Simulation summary

Within HSE06 with spin-orbit coupling, PbCdS2 [R-3m] is found to have a HSE06 direct–fundamental gap difference including SOC of 0.13 eV and a HSE06 band gap reduction due to spin-orbit coupling of 0.15 eV.
Within HSE06 with spin-orbit coupling, Y4CO2Se2 [R-3m] is found to have a HSE06 direct–fundamental gap difference including SOC of 0.40 eV and a HSE06 band gap reduction due to spin-orbit coupling of 0.07 eV.
Rb2LiScSb2 [P-4m2] was studied in HSE06 with spin-orbit coupling, where its HSE06 direct–fundamental gap difference including SOC equals 0.30 eV and its HSE06 band gap reduction due to spin-orbit coupling equals 0.11 eV.
Within HSE06 with spin-orbit coupling, tetragonal bismuth oxybromide is found to have a HSE06 direct–fundamental gap difference including SOC of 0.20 eV and a HSE06 band gap reduction due to spin-orbit coupling of 0.36 eV.
Within HSE06 with spin-orbit coupling, NaLuTe2 [R-3m] is found to have a HSE06 direct–fundamental gap difference including SOC of 1.26 eV and a HSE06 band gap reduction due to spin-orbit coupling of 0.35 eV.
Within HSE06 with spin-orbit coupling, Tl2NbOF5 [I4mm] is found to have a HSE06 direct–fundamental gap difference including SOC of 0.21 eV and a HSE06 band gap reduction due to spin-orbit coupling of 0.03 eV.
Within HSE06 with spin-orbit coupling, chalcopyrite silver gallium telluride is found to have a HSE06 direct–fundamental gap difference including SOC of 0.00 eV and a HSE06 band gap reduction due to spin-orbit coupling of 0.23 eV.
Within HSE06 with spin-orbit coupling, Cs2NaLaAs2 [Ibam] is found to have a HSE06 direct–fundamental gap difference including SOC of 0.06 eV and a HSE06 band gap reduction due to spin-orbit coupling of 0.01 eV.
Within HSE06 with spin-orbit coupling, half-Heusler ScNiSb [F-43m] is found to have a HSE06 direct–fundamental gap difference including SOC of 1.15 eV and a HSE06 band gap reduction due to spin-orbit coupling of 0.04 eV.
Within HSE06 with spin-orbit coupling, CsNa2Bi [Pmmn] is found to have a HSE06 direct–fundamental gap difference including SOC of 0.00 eV and a HSE06 band gap reduction due to spin-orbit coupling of 0.39 eV.
Within HSE06 with spin-orbit coupling, PbBiSbTe4 [R-3m] is found to have a HSE06 direct–fundamental gap difference including SOC of 0.00 eV and a HSE06 band gap reduction due to spin-orbit coupling of 0.77 eV.
TlZnBr3 [Pm-3m] was studied in HSE06 with spin-orbit coupling, where its HSE06 direct–fundamental gap difference including SOC equals 0.67 eV and its HSE06 band gap reduction due to spin-orbit coupling equals 0.15 eV.
LiIrSe2 [P-3m1] was studied in HSE06 with spin-orbit coupling, where its HSE06 direct–fundamental gap difference including SOC equals 0.13 eV and its HSE06 band gap reduction due to spin-orbit coupling equals -0.01 eV.
Within HSE06 with spin-orbit coupling, PtS2 [C2/m] is found to have a HSE06 direct–fundamental gap difference including SOC of 0.75 eV and a HSE06 band gap reduction due to spin-orbit coupling of 0.03 eV.
Within HSE06 with spin-orbit coupling, Cu2BeGeSe4 [I-42m] is found to have a HSE06 direct–fundamental gap difference including SOC of 0.06 eV and a HSE06 band gap reduction due to spin-orbit coupling of 0.08 eV.
Within HSE06 with spin-orbit coupling, rucklidgeite (PbBi2Te4) [R-3m] is found to have a HSE06 direct–fundamental gap difference including SOC of 0.00 eV and a HSE06 band gap reduction due to spin-orbit coupling of 1.06 eV.
Li2SrAs2 [I4/mmm] was studied in HSE06 with spin-orbit coupling, where its HSE06 direct–fundamental gap difference including SOC equals 0.67 eV and its HSE06 band gap reduction due to spin-orbit coupling equals 0.00 eV.
Within HSE06 with spin-orbit coupling, K2YCuSb2 [P-4m2] is found to have a HSE06 direct–fundamental gap difference including SOC of 0.00 eV and a HSE06 band gap reduction due to spin-orbit coupling of 0.05 eV.
Within HSE06 with spin-orbit coupling, Cs2PtAs2 [Cmcm] is found to have a HSE06 direct–fundamental gap difference including SOC of 0.22 eV and a HSE06 band gap reduction due to spin-orbit coupling of 0.01 eV.
SrCaS2 [P4/mmm] was studied in HSE06 with spin-orbit coupling, where its HSE06 direct–fundamental gap difference including SOC equals 0.00 eV and its HSE06 band gap reduction due to spin-orbit coupling equals 0.04 eV.
Within HSE06 with spin-orbit coupling, HfNI (hafnium nitride iodide) [R-3m] is found to have a HSE06 direct–fundamental gap difference including SOC of 1.21 eV and a HSE06 band gap reduction due to spin-orbit coupling of 0.44 eV.
Within HSE06 with spin-orbit coupling, ordered ThSe1.5S0.5 [P21/m] is found to have a HSE06 direct–fundamental gap difference including SOC of 0.00 eV and a HSE06 band gap reduction due to spin-orbit coupling of 0.20 eV.
Within HSE06 with spin-orbit coupling, half-Heusler LaPdBi is found to have a HSE06 direct–fundamental gap difference including SOC of 0.52 eV and a HSE06 band gap reduction due to spin-orbit coupling of 0.24 eV.
Within HSE06 with spin-orbit coupling, PbLuAgF6 [P-6] is found to have a HSE06 direct–fundamental gap difference including SOC of 0.07 eV and a HSE06 band gap reduction due to spin-orbit coupling of 0.22 eV.